Computed values

Compound  Symmetry  Case  Functional  Remark  Result
zirconium nitride bromide  Pmmn  +0.8% (001) biaxial strain  PBE+D3(BJ)  doubtful  m_e* 0.45 m0
C2SiSn  P63mc  -  PBEsol  -  lowest Γ-point phonon frequency excluding acoustic modes (imaginary reported as negative) 81.15 cm⁻¹
Bi4GaIn3  Pmm2  -  PBEsol  -  volume per atom 28 A^3/atom
gallium antimonide  -  uniaxial [001] strain of +1.6%, laterally clamped  PBE  -  lowest Γ-point phonon frequency excluding acoustic modes (imaginary reported as negative) 208.9 cm⁻¹
CdHgSe2  P-4m2  -  Stillinger-Weber (force field)  -  elastic stiffness constant C44 28.74 GPa; ν_VRH 0.298; longitudinal wave speed c_L in a polycrystal 3.491 km/s; v_t (polycrystal) 1.874 km/s; elastic Debye temperature θ_D 205.3 K
Al2As3Ga2Sb  Pm  -  PBEsol  -  ΔE_f -0.3 eV per atom
rocksalt boron arsenide  -  -  WC  -  electronic density of states near the Fermi level (within about 0.2 eV) 0.393 states/eV per atom; average Fermi velocity 12.26 10⁵ m/s; energy relative to zinc blende 850.0 meV/atom
SrZrC2I2  Cm  +1.6% biaxial strain in the (001) plane  LDA  -  theoretical bandgap 0.0 eV